Relaxed structures from a DFT study of interstitial O near the interface of orthorhombic Hf0.5Zr0.5O2(100) on amorphous Al2O3

They can include metastable forms and reference structures, such as a clean host or a free molecule. Learned potentials proposed many of the starting structures, and made any amorphous part.

A periodic cell (Al54Hf25O182Zr25, charge +2), relaxed in r2SCAN:
286
Lattice="11.3069 0 0 0.0483 11.343 0 0 0 24.4208" pbc="T T T"
O 7.108 3.984 0.027
O 6.196 1.607 0.076
O 3.618 8.177 0.107
O 7.536 8.693 0.111
O 4.489 10.776 0.095
O 1.385 3.413 0.156
O 4.684 4.497 0.207
O 8.662 6.13 0.173
O 10.08 10.09 0.371
O 8.978 2.175 0.491
O 11.13 6.463 0.479
O 1.814 10.983 0.515
Zr 6.425 11.109 0.947
Zr 1.909 1.65 1.131
Zr 4.147 6.402 1.065
Zr 8.864 4.231 1.158
Zr 11.096 8.374 1.256
Hf 1.077 5.055 1.429
Hf 9.876 0.619 1.542
Hf 5.53 3.037 1.457
Hf 7.548 7.227 1.518
Hf 3.26 9.736 1.462
O 3.787 1.825 1.792
O 8.176 10.944 1.963
O 10.651 4.042 2.068
O 1.558 8.594 2.058
O 5.923 6.177 2.23
O 9.444 7.911 2.41
O 0.414 1.129 2.492
O 7.307 3.404 2.55
O 2.8 5.632 2.516
O 5.099 10.207 2.469
O 6.065 1.216 2.686
O 3.871 7.993 2.725
O 1.63 3.392 2.772
O 8.365 5.667 2.787
O 10.597 10.24 2.832
O 0.372 6.402 3.078
O 7.104 8.535 3.109
O 2.651 10.935 3.115
O 9.394 1.757 3.211
O 4.878 3.938 3.209
Zr 4.356 0.633 3.725
Zr 8.817 9.658 3.714
Zr 11.151 2.881 3.787
Zr 2.119 7.42 3.788
Zr 6.594 5.118 3.869
Hf 7.559 1.833 4.074
Hf 3.075 4.073 4.112
Hf 9.884 6.357 4.074
Hf 5.332 8.649 4.091
Hf 0.813 10.891 4.093
O 3.171 2.01 4.616
O 0.944 8.852 4.632
O 7.713 11.108 4.617
O 10.001 4.328 4.658
O 5.452 6.606 4.698
O 0.148 1.267 5.131
O 2.413 5.81 5.119
O 9.217 8.085 5.085
O 4.69 10.381 5.123
O 6.939 3.522 5.189
O 5.802 1.295 5.362
O 1.307 3.538 5.398
O 8.094 5.824 5.385
O 3.559 8.114 5.371
O 10.356 10.364 5.408
O 8.84 2.009 5.826
O 4.351 4.275 5.834
O 11.132 6.553 5.799
O 6.626 8.84 5.811
O 2.088 11.064 5.831
Zr 1.956 1.773 6.407
Zr 8.745 4.073 6.42
Zr 4.226 6.349 6.406
Zr 11.011 8.621 6.388
Zr 6.509 10.896 6.391
Hf 9.985 0.605 6.716
Hf 5.501 2.861 6.749
Hf 0.959 5.125 6.718
Hf 7.766 7.413 6.717
Hf 3.271 9.683 6.735
O 3.797 1.694 7.29
O 10.574 3.97 7.311
O 6.082 6.249 7.263
O 1.549 8.553 7.272
O 8.327 10.798 7.299
O 0.459 1.09 7.743
O 2.729 5.637 7.703
O 7.27 3.393 7.788
O 9.529 7.94 7.758
O 5.062 10.177 7.803
O 6.16 1.132 8.035
O 1.596 3.36 8.034
O 8.455 5.657 7.999
O 3.92 7.931 7.995
O 10.673 10.186 8.011
O 0.376 6.276 8.444
O 9.396 1.731 8.492
O 4.901 3.965 8.482
O 7.178 8.487 8.488
O 2.699 10.77 8.496
Zr 4.403 0.547 9.048
Zr 6.626 5.15 9.021
Zr 2.125 7.38 8.981
Zr 11.106 2.837 9.062
Zr 8.875 9.717 9.057
Hf 3.09 3.96 9.337
Hf 9.894 6.381 9.341
Hf 0.837 10.819 9.288
Hf 7.601 1.837 9.434
Hf 5.391 8.542 9.415
O 3.157 1.91 9.893
O 5.347 6.499 9.855
O 0.935 8.797 9.896
O 10.088 4.365 10.029
O 7.702 11.136 9.979
O 2.406 5.702 10.222
O 0.194 1.169 10.324
O 6.978 3.578 10.392
O 9.343 8.129 10.409
O 4.767 10.294 10.528
O 8.07 5.904 10.562
O 3.5 8.051 10.648
O 10.317 10.434 10.624
O 5.737 1.331 10.72
O 1.291 3.447 10.711
O 6.767 8.808 11.085
O 8.897 2.012 11.163
O 4.213 4.108 11.17
O 11.089 6.602 11.2
O 2.119 10.885 11.193
Zr 1.904 1.537 11.538
Zr 3.948 6.199 11.596
Zr 11.118 8.773 11.643
Zr 8.605 4.161 11.671
Zr 6.535 10.841 11.718
Hf 0.724 5.005 11.872
Hf 8.065 7.458 11.959
Hf 3.397 9.518 12.107
Hf 10.037 0.618 12.168
Hf 5.362 2.74 12.21
O 5.991 6.866 12.28
O 5.692 5.539 12.577
O 10.42 4.094 12.708
O 2.254 5.923 12.723
O 8.462 10.671 12.704
O 3.448 1.955 12.767
O 1.546 8.533 12.795
O 0.411 1.637 12.938
O 7.16 3.31 12.983
O 8.329 5.744 13.11
O 11.15 10.363 13.108
O 6.08 0.884 13.216
O 9.731 8.109 13.156
O 5.215 9.732 13.216
O 3.86 7.616 13.394
O 7.406 8.27 13.817
O 1.377 3.86 13.924
Al 5.629 7.938 13.925
O 2.89 10.453 13.895
O 9.463 1.92 13.958
Al 10.987 2.947 13.985
O 4.441 3.79 14.147
Al 2.111 7.153 14.062
Al 8.691 9.537 14.101
Al 2.916 2.896 14.184
Al 1.218 9.938 14.204
Al 7.972 2.718 14.4
O 0.322 6.383 14.515
Al 7.72 5.772 14.767
O 5.959 6.164 14.818
Al 10.217 7.389 14.783
Al 6.396 0.358 14.86
Al 4.191 10.003 15.05
Al 4.491 5.2 15.17
O 2.775 5.828 15.338
O 1.618 8.445 15.287
O 7.77 10.565 15.273
O 8.114 4.163 15.424
Al 0.977 4.957 15.414
O 10.043 9.088 15.419
O 6.992 1.839 15.514
O 5.238 8.562 15.53
O 2.361 2.106 15.557
O 10.822 3.86 15.615
O 0.784 10.999 15.639
O 5.012 0.017 15.83
O 8.94 6.637 15.755
Al 1.669 0.913 16.524
O 3.217 9.988 16.559
Al 11.02 10.005 16.603
Al 9.384 3.997 16.675
O 4.469 4.907 16.928
Al 6.109 8.171 17.029
Al 2.216 8.66 16.96
Al 8.207 10.322 16.973
Al 7.319 2 17.212
O 1.192 5.238 17.227
O 9.069 2.342 17.287
O 7.852 8.646 17.341
O 6.65 6.474 17.42
Al 2.946 5.675 17.466
O 9.809 10.926 17.455
Al 4.342 11.038 17.522
Al 8.567 6.907 17.672
O 7.288 0.308 17.766
O 0.47 1.4 17.753
O 3.106 7.4 17.766
O 0.719 9.189 17.814
O 2.804 0.688 17.877
Al 5.94 4.874 17.911
O 5.34 9.452 17.939
O 6.445 3.226 17.963
O 8.97 5.092 17.995
Al 10.112 1.221 18.206
O 10.341 7.156 18.259
Al 0.241 5.864 18.596
O 5.056 0.305 19.04
Al 1.639 1.113 19.186
O 3.121 5.364 19.291
Al 0.045 8.353 19.302
Al 6.894 0.117 19.483
O 1.228 7.019 19.492
Al 4.993 9.256 19.625
O 1.662 2.868 19.744
O 5.851 4.973 19.673
O 7.982 6.828 19.719
O 10.176 2.128 19.77
O 10.85 4.753 19.771
Al 3.069 7.261 19.758
O 3.214 9.224 19.842
Al 9.042 5.155 19.928
O 4.994 7.51 19.865
O 8.755 0.178 20.042
O 0.521 11.204 19.978
O 9.828 8.92 20.126
Al 3.043 3.9 20.235
O 4.438 2.851 20.317
O 8.115 3.721 20.32
Al 6.304 6.488 20.344
O 6.803 1.648 20.369
Al 0.069 3.214 20.411
Al 6.254 3.39 20.431
O 6.42 10.026 20.371
O 2.746 0.569 20.53
Al 4.425 1.099 20.465
Al 8.588 1.975 20.642
Al 10.24 10.611 20.656
Al 2.047 10.261 20.751
O 0.821 8.951 20.97
Al 8.905 7.724 21.135
O 9.32 5.999 21.557
O 3.038 7.181 21.802
O 2.509 4.304 21.933
O 4.996 0.315 21.978
O 7.743 8.726 22.041
O 0.203 2.765 22.117
O 6.428 6.278 22.08
Al 6.314 10.32 22.118
O 6.218 3.543 22.255
O 8.725 2.077 22.406
O 0.457 6.356 22.435
Al 0.269 8.125 22.405
O 2.773 10.105 22.424
O 10.298 10.577 22.41
Al 2.128 5.907 22.632
O 5.295 8.908 22.564
Al 3.591 8.562 22.8
Al 1.783 2.984 22.907
O 9.864 7.994 22.88
Al 3.634 0.147 23.118
Al 6.593 7.801 23.119
Al 10.063 5.998 23.29
O 2.726 1.609 23.392
Al 7.265 2.509 23.37
Al 10.18 2.471 23.418
Al 6.042 4.997 23.388
Al 8.85 9.597 23.403
O 7.436 10.884 23.392
O 10.026 4.226 23.771
O 0.807 8.936 23.835
Al 0.257 10.691 23.811
O 11.147 1.106 24.23
O 5.941 6.687 24.34
O 2.4 5.843 24.372

A periodic cell (Al54Hf25O182Zr25, charge +2), relaxed in r2SCAN:
286
Lattice="11.3069 0 0 0.0483 11.343 0 0 0 24.4208" pbc="T T T"
O 7.104 3.948 0.007
O 6.196 1.587 0.065
O 8.604 6.131 0.145
O 3.61 8.181 0.098
O 7.487 8.722 0.13
O 4.486 10.773 0.092
O 1.377 3.411 0.158
O 4.689 4.476 0.21
O 10.069 10.094 0.369
O 9.025 2.187 0.525
O 11.118 6.46 0.509
O 1.813 10.986 0.521
Zr 6.428 11.077 0.914
Zr 4.127 6.379 1.034
Zr 1.898 1.648 1.123
Zr 8.854 4.251 1.122
Zr 11.084 8.335 1.215
Hf 5.532 3.027 1.432
Hf 1.055 5.067 1.396
Hf 3.243 9.723 1.444
Hf 9.869 0.613 1.534
Hf 7.531 7.211 1.492
O 3.778 1.807 1.8
O 8.164 10.94 1.974
O 10.632 4.049 2.08
O 1.537 8.582 2.056
O 5.915 6.159 2.222
O 9.426 7.911 2.407
O 0.401 1.123 2.492
O 7.297 3.395 2.542
O 2.777 5.624 2.511
O 5.082 10.192 2.462
O 6.059 1.198 2.684
O 3.857 7.978 2.716
O 1.617 3.374 2.765
O 8.354 5.66 2.79
O 10.579 10.238 2.839
O 0.357 6.388 3.107
O 7.085 8.52 3.122
O 2.633 10.917 3.123
O 9.383 1.735 3.231
O 4.865 3.92 3.206
Zr 4.341 0.622 3.692
Zr 8.797 9.644 3.684
Zr 11.125 2.88 3.762
Zr 6.581 5.103 3.839
Zr 2.094 7.415 3.762
Hf 7.54 1.819 4.053
Hf 3.054 4.06 4.077
Hf 9.862 6.351 4.058
Hf 5.308 8.633 4.065
Hf 0.786 10.886 4.072
O 3.159 1.998 4.622
O 0.926 8.849 4.646
O 7.692 11.083 4.633
O 9.974 4.319 4.668
O 5.429 6.585 4.698
O 0.127 1.262 5.135
O 2.396 5.793 5.116
O 9.192 8.073 5.087
O 4.667 10.364 5.107
O 6.922 3.505 5.179
O 3.526 8.098 5.349
O 5.783 1.274 5.364
O 1.285 3.532 5.388
O 8.064 5.819 5.404
O 10.327 10.357 5.414
O 8.813 1.991 5.843
O 4.325 4.25 5.84
O 11.102 6.543 5.82
O 6.591 8.816 5.85
O 2.053 11.069 5.83
Zr 1.94 1.774 6.379
Zr 8.727 4.053 6.403
Zr 4.2 6.313 6.357
Zr 10.964 8.612 6.372
Zr 6.5 10.873 6.371
Hf 9.97 0.592 6.707
Hf 5.475 2.831 6.727
Hf 0.939 5.11 6.692
Hf 7.737 7.388 6.722
Hf 3.215 9.68 6.667
O 3.774 1.65 7.301
O 10.565 3.955 7.307
O 6.041 6.277 7.292
O 1.495 8.555 7.277
O 8.302 10.789 7.335
O 0.453 1.072 7.745
O 2.702 5.611 7.715
O 7.235 3.371 7.767
O 9.479 7.931 7.774
O 5.003 10.143 7.763
O 3.822 7.899 7.914
O 1.607 3.348 8.032
O 8.41 5.638 8.021
O 10.649 10.175 8.028
O 6.126 1.094 8.054
O 9.396 1.727 8.498
O 4.883 3.918 8.49
O 0.35 6.252 8.464
O 2.691 10.739 8.507
O 7.132 8.502 8.609
Zr 4.364 0.539 9.049
Zr 11.113 2.827 9.043
Zr 6.587 5.103 9.028
Zr 2.054 7.36 8.957
Zr 8.866 9.707 9.094
Hf 5.221 8.517 9.204
Hf 3.072 3.988 9.329
Hf 9.858 6.34 9.339
Hf 0.821 10.816 9.272
Hf 7.594 1.809 9.392
O 5.223 6.421 9.786
O 3.186 1.951 9.922
O 0.935 8.801 9.908
O 10.085 4.317 10.003
O 7.703 11.145 10.023
O 0.201 1.157 10.335
O 2.397 5.717 10.257
O 7.01 3.534 10.358
O 9.367 8.077 10.42
O 4.929 10.197 10.508
O 8.108 5.811 10.626
O 3.49 8.066 10.597
O 1.32 3.453 10.711
O 10.308 10.422 10.655
O 5.681 1.351 10.762
O 6.468 7.976 11.008
O 8.87 1.964 11.178
O 4.345 4.25 11.235
O 2.22 10.905 11.176
O 11.047 6.576 11.257
Zr 1.892 1.54 11.541
O 7.255 9.02 11.494
Zr 3.982 6.253 11.575
Zr 8.646 4.04 11.667
Zr 11.153 8.773 11.652
Zr 6.528 11.018 11.792
Hf 0.782 5.016 11.888
Hf 8.312 7.246 12.11
Hf 3.456 9.522 12.101
Hf 10.04 0.608 12.208
O 6.068 7.047 12.185
Hf 5.308 2.783 12.257
O 10.47 4.078 12.649
O 2.314 5.948 12.723
O 3.413 1.988 12.786
O 1.598 8.547 12.779
O 8.474 10.732 12.806
O 0.402 1.643 12.968
O 7.083 3.409 12.996
O 11.21 10.377 13.098
O 8.432 5.626 13.22
O 9.835 8.109 13.219
O 5.311 9.753 13.165
O 6.071 0.971 13.295
O 3.916 7.651 13.337
O 9.405 2.033 13.926
O 1.365 3.904 13.906
Al 5.698 7.947 13.896
O 7.521 8.142 13.943
O 2.958 10.443 13.895
Al 10.974 2.986 13.984
O 4.42 3.839 14.1
Al 2.137 7.168 14.062
Al 2.89 2.943 14.194
Al 8.688 9.531 14.164
Al 1.269 9.964 14.213
Al 7.914 2.818 14.426
O 0.364 6.403 14.521
O 5.931 6.143 14.564
Al 7.713 5.862 14.845
Al 6.415 0.39 14.925
Al 10.294 7.426 14.875
Al 4.502 5.237 15.14
Al 4.214 9.999 15.098
O 2.797 5.859 15.318
O 1.64 8.467 15.281
O 7.749 10.556 15.317
Al 0.986 4.972 15.426
O 10.067 9.137 15.449
O 7.008 1.875 15.55
O 8.049 4.223 15.5
O 5.275 8.564 15.501
O 2.345 2.198 15.589
O 10.803 3.9 15.605
O 0.824 11.038 15.635
O 5.008 0.038 15.847
O 9.017 6.644 15.806
Al 1.67 0.981 16.538
O 3.233 9.984 16.579
Al 11.049 10.067 16.622
Al 9.378 4.034 16.698
O 4.506 4.941 16.891
Al 6.136 8.187 17.023
Al 2.223 8.664 16.976
Al 8.22 10.336 17.016
O 1.217 5.251 17.225
Al 7.337 2.028 17.25
O 9.082 2.373 17.315
O 6.688 6.468 17.297
O 7.872 8.658 17.366
Al 2.977 5.683 17.474
O 9.818 10.963 17.461
Al 4.337 11.055 17.543
Al 8.593 6.924 17.718
O 7.29 0.328 17.776
O 0.465 1.421 17.766
O 3.135 7.407 17.751
O 0.73 9.211 17.814
O 2.804 0.71 17.876
Al 5.978 4.887 17.885
O 5.361 9.466 17.923
O 6.423 3.224 17.994
O 8.975 5.111 18.026
Al 10.111 1.244 18.253
O 10.371 7.171 18.265
Al 0.267 5.878 18.609
O 5.057 0.295 19.057
Al 1.643 1.129 19.197
O 3.143 5.371 19.283
Al 0.062 8.367 19.316
Al 6.906 0.132 19.496
O 1.258 7.041 19.479
O 5.872 5.008 19.641
Al 5.01 9.282 19.615
O 1.671 2.884 19.746
O 7.98 6.86 19.694
O 10.197 2.153 19.804
O 10.868 4.772 19.781
Al 3.089 7.276 19.762
O 5.011 7.532 19.843
O 3.227 9.244 19.829
O 8.781 0.209 20.013
Al 9.05 5.159 19.961
O 0.529 11.214 19.974
O 9.833 8.934 20.128
Al 3.056 3.911 20.235
O 4.449 2.863 20.288
O 8.12 3.727 20.314
Al 6.313 6.508 20.346
O 6.808 1.654 20.384
Al 0.087 3.241 20.432
Al 6.269 3.411 20.395
O 6.45 10.028 20.363
O 2.754 0.585 20.535
Al 4.436 1.117 20.473
Al 8.597 2.008 20.655
Al 10.25 10.623 20.659
Al 2.057 10.271 20.751
O 0.829 8.964 20.973
Al 8.907 7.732 21.137
O 9.308 6.024 21.557
O 3.049 7.187 21.788
O 2.516 4.313 21.927
O 5.008 0.319 21.977
O 0.211 2.776 22.132
O 6.418 6.284 22.074
O 7.745 8.725 22.054
Al 6.325 10.314 22.109
O 6.183 3.556 22.23
O 8.715 2.083 22.424
O 0.463 6.37 22.427
Al 0.274 8.128 22.407
O 2.782 10.115 22.419
O 10.291 10.588 22.408
Al 2.125 5.92 22.628
O 5.294 8.914 22.55
Al 3.592 8.569 22.793
Al 1.795 2.996 22.911
O 9.87 8.006 22.906
Al 3.642 0.153 23.113
Al 6.582 7.799 23.118
Al 7.207 2.505 23.312
Al 10.051 6.019 23.284
O 2.737 1.618 23.396
Al 10.178 2.478 23.43
Al 6.04 4.994 23.381
Al 8.848 9.601 23.401
O 7.442 10.892 23.379
O 10.033 4.242 23.77
O 0.816 8.95 23.831
Al 0.251 10.691 23.809
O 11.157 1.102 24.226
O 5.909 6.689 24.33
O 2.405 5.84 24.36

A periodic cell (Al54Hf25O182Zr25, charge +2), relaxed in r2SCAN:
286
Lattice="11.3069 0 0 0.0483 11.343 0 0 0 24.4208" pbc="T T T"
O 7.105 3.948 0.006
O 6.196 1.587 0.065
O 8.604 6.131 0.145
O 3.61 8.181 0.098
O 7.488 8.723 0.131
O 4.486 10.774 0.092
O 1.377 3.411 0.157
O 4.689 4.477 0.21
O 10.069 10.094 0.369
O 9.025 2.188 0.526
O 11.118 6.46 0.509
O 1.813 10.986 0.521
Zr 6.428 11.077 0.914
Zr 4.127 6.379 1.034
Zr 1.898 1.649 1.123
Zr 8.854 4.251 1.122
Zr 11.084 8.335 1.215
Hf 5.532 3.027 1.432
Hf 1.055 5.067 1.395
Hf 3.243 9.723 1.444
Hf 9.869 0.613 1.534
Hf 7.531 7.212 1.492
O 3.778 1.807 1.799
O 8.164 10.94 1.974
O 10.632 4.05 2.08
O 1.538 8.583 2.056
O 5.915 6.159 2.222
O 9.426 7.911 2.407
O 0.401 1.123 2.492
O 7.297 3.396 2.542
O 2.777 5.625 2.511
O 5.082 10.192 2.462
O 6.059 1.198 2.684
O 3.857 7.979 2.717
O 1.617 3.374 2.765
O 8.354 5.66 2.79
O 10.579 10.238 2.839
O 0.357 6.389 3.107
O 7.085 8.52 3.122
O 2.633 10.917 3.123
O 9.383 1.735 3.232
O 4.865 3.921 3.206
Zr 4.341 0.622 3.691
Zr 8.797 9.644 3.684
Zr 11.125 2.881 3.762
Zr 6.581 5.104 3.839
Zr 2.094 7.415 3.762
Hf 7.54 1.819 4.053
Hf 3.054 4.061 4.076
Hf 9.862 6.352 4.058
Hf 5.308 8.634 4.065
Hf 0.786 10.887 4.072
O 3.159 1.999 4.622
O 0.926 8.849 4.646
O 7.692 11.084 4.633
O 9.974 4.319 4.669
O 5.429 6.586 4.698
O 0.127 1.263 5.135
O 2.396 5.794 5.116
O 9.192 8.074 5.087
O 4.667 10.364 5.107
O 6.922 3.506 5.179
O 3.526 8.098 5.349
O 5.783 1.274 5.364
O 1.285 3.533 5.388
O 8.064 5.819 5.404
O 10.328 10.358 5.414
O 8.813 1.992 5.843
O 4.325 4.25 5.84
O 11.102 6.543 5.82
O 2.053 11.07 5.83
O 6.591 8.817 5.85
Zr 1.94 1.774 6.379
Zr 8.727 4.053 6.403
Zr 4.2 6.314 6.357
Zr 10.964 8.612 6.372
Zr 6.5 10.874 6.371
Hf 9.97 0.592 6.707
Hf 5.475 2.832 6.727
Hf 0.939 5.111 6.693
Hf 7.737 7.389 6.722
Hf 3.216 9.681 6.667
O 3.774 1.65 7.301
O 10.565 3.956 7.307
O 6.041 6.278 7.293
O 1.495 8.555 7.277
O 8.302 10.79 7.336
O 0.453 1.072 7.746
O 2.703 5.612 7.715
O 7.235 3.372 7.767
O 9.479 7.932 7.775
O 5.003 10.144 7.763
O 3.823 7.9 7.914
O 1.607 3.348 8.032
O 8.41 5.639 8.021
O 10.649 10.176 8.028
O 6.126 1.095 8.054
O 9.396 1.727 8.498
O 4.883 3.919 8.49
O 0.35 6.253 8.464
O 2.691 10.74 8.507
O 7.132 8.503 8.609
Zr 4.364 0.54 9.049
Zr 11.113 2.828 9.043
Zr 6.587 5.104 9.028
Zr 2.054 7.361 8.957
Zr 8.866 9.708 9.093
Hf 5.221 8.518 9.204
Hf 3.072 3.989 9.329
Hf 9.858 6.341 9.34
Hf 0.822 10.816 9.272
Hf 7.594 1.81 9.392
O 5.223 6.422 9.786
O 3.186 1.952 9.922
O 0.935 8.801 9.908
O 10.084 4.317 10.003
O 7.703 11.145 10.024
O 0.201 1.158 10.335
O 2.397 5.718 10.257
O 7.009 3.534 10.358
O 9.367 8.078 10.421
O 4.929 10.198 10.509
O 8.108 5.812 10.626
O 3.49 8.066 10.597
O 1.32 3.454 10.712
O 10.308 10.423 10.655
O 5.681 1.351 10.761
O 6.469 7.977 11.008
O 8.87 1.965 11.178
O 4.346 4.251 11.235
O 2.22 10.906 11.176
O 11.047 6.576 11.257
Zr 1.892 1.541 11.541
O 7.254 9.021 11.494
Zr 3.982 6.254 11.575
Zr 8.646 4.041 11.667
Zr 11.153 8.774 11.652
Zr 6.528 11.019 11.792
Hf 0.782 5.017 11.888
Hf 8.312 7.246 12.11
Hf 3.456 9.523 12.101
Hf 10.039 0.608 12.208
O 6.067 7.048 12.185
Hf 5.308 2.784 12.256
O 10.471 4.079 12.649
O 2.315 5.947 12.724
O 3.414 1.988 12.785
O 1.598 8.547 12.779
O 8.473 10.732 12.806
O 0.402 1.644 12.968
O 7.083 3.411 12.996
O 11.21 10.377 13.097
O 8.433 5.627 13.22
O 9.835 8.11 13.219
O 5.311 9.755 13.167
O 6.072 0.972 13.295
O 3.916 7.652 13.337
O 9.404 2.034 13.926
O 1.365 3.903 13.907
Al 5.698 7.947 13.896
O 7.521 8.143 13.943
O 2.957 10.443 13.895
Al 10.973 2.986 13.984
O 4.42 3.84 14.098
Al 2.137 7.169 14.062
Al 2.891 2.943 14.193
Al 8.688 9.531 14.165
Al 1.269 9.964 14.212
Al 7.913 2.819 14.426
O 0.364 6.403 14.52
O 5.932 6.143 14.563
Al 7.713 5.863 14.845
Al 6.416 0.391 14.925
Al 10.295 7.427 14.876
Al 4.502 5.238 15.14
Al 4.215 10 15.097
O 2.797 5.859 15.318
O 1.639 8.467 15.281
O 7.751 10.558 15.318
Al 0.986 4.973 15.425
O 10.067 9.137 15.45
O 8.048 4.224 15.5
O 5.276 8.564 15.501
O 7.008 1.876 15.55
O 2.35 2.195 15.588
O 10.803 3.901 15.604
O 0.824 11.038 15.635
O 5.009 0.038 15.847
O 9.018 6.645 15.806
Al 1.672 0.98 16.537
O 3.234 9.985 16.577
Al 11.05 10.068 16.623
Al 9.377 4.036 16.697
O 4.507 4.941 16.891
Al 6.137 8.188 17.023
Al 2.224 8.665 16.975
Al 8.221 10.337 17.017
O 1.217 5.252 17.224
Al 7.338 2.028 17.251
O 9.082 2.375 17.312
O 6.689 6.468 17.296
O 7.873 8.659 17.367
Al 2.977 5.684 17.473
O 9.82 10.964 17.462
Al 4.338 11.055 17.542
Al 8.594 6.924 17.718
O 7.291 0.329 17.777
O 0.467 1.424 17.764
O 3.135 7.407 17.751
O 0.731 9.211 17.814
O 2.805 0.709 17.876
Al 5.978 4.888 17.885
O 5.361 9.466 17.923
O 6.424 3.225 17.995
O 8.974 5.112 18.026
Al 10.114 1.247 18.248
O 10.372 7.171 18.265
Al 0.267 5.877 18.609
O 5.058 0.295 19.057
Al 1.644 1.129 19.197
O 3.143 5.371 19.283
Al 0.063 8.366 19.316
Al 6.906 0.132 19.497
O 1.258 7.04 19.479
O 5.873 5.009 19.641
Al 5.009 9.282 19.615
O 1.671 2.883 19.746
O 7.981 6.861 19.694
O 10.196 2.151 19.801
O 10.868 4.771 19.78
Al 3.089 7.276 19.762
O 5.011 7.532 19.843
O 3.227 9.243 19.828
O 8.778 0.207 20.019
Al 9.05 5.159 19.961
O 0.53 11.215 19.974
O 9.834 8.933 20.128
Al 3.056 3.911 20.235
O 4.449 2.864 20.287
O 8.12 3.726 20.314
Al 6.313 6.509 20.346
O 6.807 1.654 20.384
Al 0.086 3.239 20.431
Al 6.269 3.412 20.394
O 6.449 10.027 20.363
O 2.755 0.585 20.535
Al 4.437 1.117 20.472
Al 8.597 2.006 20.655
Al 10.25 10.623 20.659
Al 2.057 10.271 20.751
O 0.83 8.964 20.974
Al 8.907 7.732 21.137
O 9.308 6.024 21.556
O 3.05 7.187 21.788
O 2.515 4.313 21.927
O 5.008 0.319 21.977
O 0.21 2.775 22.131
O 6.419 6.285 22.074
O 7.745 8.725 22.055
Al 6.326 10.314 22.109
O 6.183 3.557 22.229
O 8.715 2.083 22.424
O 0.463 6.37 22.428
Al 0.274 8.129 22.407
O 2.783 10.115 22.419
O 10.293 10.588 22.408
Al 2.126 5.92 22.627
O 5.295 8.914 22.551
Al 3.592 8.569 22.793
Al 1.794 2.996 22.91
O 9.87 8.006 22.906
Al 3.642 0.154 23.113
Al 6.582 7.799 23.118
Al 7.207 2.506 23.312
Al 10.052 6.019 23.284
O 2.736 1.618 23.395
Al 10.178 2.478 23.431
Al 6.04 4.994 23.381
Al 8.849 9.601 23.4
O 7.443 10.892 23.379
O 10.033 4.242 23.77
O 0.816 8.95 23.831
Al 0.251 10.691 23.809
O 11.157 1.102 24.226
O 5.91 6.689 24.329
O 2.405 5.84 24.36
